Calculated properties

crystal	space group	functional	average volume per atom [A^3/atom]
H6I2N2Sr	C2/m	r2SCAN+rVV10	19.6